DFT results

r2SCAN+SOC run on orthorhombic Ge1 La1 Pd1 Si1 in Amm2 (remark: doubtful: it includes the strain energy of another functional's geometry) finished: energy of mixing from LaPdGe2 and LaPdSi2 in the Cmcm structure = 9.471 meV/atom